Calculated properties

cubic Cd1 Li1 Pd2 in Fm-3m was studied in PET-MAD-S 1.6 (machine-learned potential), where its cell volume per atom equals 15.5 Å3/atom.